Crystal; System; Functional; Remark; Vertical level above valence band of In0.5Ga0.5As (charge +1 to 0) [eV]; Relaxation energy after the vertical transition (charge +1 to 0) [eV]; Mass-weighted displacement ΔQ between the charge states (+1/0) [amu^½ Å]
interstitial O near the interface of Al2O3 on cation-terminated In0.5Ga0.5As(001); 0.7 Å into the In0.5Ga0.5As from interface 2, the lower cation-terminated (001) face of In0.5Ga0.5As against Al2O3, bonded to 1 As + 1 In at charge +2, bonded to 1 Al + 1 Ga + 1 In at charge -2; DFT-HSE06; "one site in one model; one charge is only metastable; this method missed its lab check; includes rebonding"; 0.55; 1.00; 14.1